First-principles data

Crystal; Symmetry; Case; Method; Work function Φ [eV]; measured
face-centered cubic titanium; -; (001) surface, 12.2-Å-thick slab; r2SCAN; 4.08; Ti (P63/mmc): work function = 4.33 eV (approximate)
InAg₃; C2/m, no. 12; (100) surface, 5.0-Å-thick slab; optB88-vdW; 4.45; -
Si₂CGe; R3m, no. 160; (112̄0) surface, 5.0-Å-thick slab; r2SCAN; 5.01; -
TiO2; -; (110) film, about 13 Å thick, with S for the outermost O; LDA; 5.99; -
WNbO₄; Cm, no. 8; ultrathin sheet, 1L; PBE; 7.23; -
pyrite-type ruthenium(IV) oxide; -; (001) surface, 4.8-Å-thick slab; RPBE; 4.86; RuO2 (P42/mnm): work function = 4.95 eV (uniformly oxidised above 600 C)
MoWC; R3m, no. 160; (112̄0) surface, 7.5-Å-thick slab; PBE; 4.13; -
SnAuIn₃; Cm, no. 8; (010) surface, 5.2-Å-thick slab; WC; 4.20; -